DFT results

1. VPd5S (P4/mmm), (001) surface: DFT-r2SCAN electron work function 5.39 eV